DFT results

We ran hybrid DFT (HSE06) on the cadmium vanadium oxide Cd2V2O7 (space group C2/m) and found that its hole effective mass (harmonic mean over directions) is 2.000 m_0, its Voigt–Reuss–Hill shear modulus is 29.96 GPa, its Hill-averaged Young's modulus is 81.09 GPa, its Hill-averaged Poisson ratio is 0.353, its longitudinal wave speed cL in a polycrystal is 5.316 km/s and its speed of sound (shear waves, polycrystal) is 2.532 km/s. When Ag3TeSe2SF (space group Cm) is calculated with DFT (r2SCAN), the hole effective mass (harmonic mean over directions) is 0.663 m_0, the 50th-percentile optical transition energy is 4.266 eV and the enthalpy of mixing ΔH_mix from the R3m end members Ag3TeS3F and Ag3TeSe3F is 0.594 meV atom⁻¹.